Task: estimate the PBEsol result for the tetragonal TaHfScO₆(100) surface in P4₂nm, #102 (7.2 Å film).
Answer: surface energy per unit area 1.3 J/m^2

Task: estimate the TM result for the rhombohedral ZrNaS₂(112̄0) surface in R3̄m, #166 (5.4 Å film).
Answer: work function φ 3.5 eV